Q: What does r2SCAN meta-GGA give for the point defect Ni$_{i}$ in zeta-niobium pentoxide?
A: The Bader charge on Ni for defect charge state q = +4 is 1.58 e, the Bader charge on Ni for defect charge state q = +3 is 1.46 e, the Bader charge on Ni for defect charge state q = +2 is 1.31 e, the Bader charge on Ni for defect charge state q = +1 is 1.05 e and the Bader charge on Ni for defect charge state q = 0 is 0.64 e.

Task: estimate the r2SCAN meta-GGA result for Ni on Ti's site in tetragonal PbTiO3 (P4mm) (remark: this charge state isn't settled).
Answer: Bader charge on Ni for defect charge state q = 0 1.54 e and Bader charge on Ni for defect charge state q = -1 1.48 e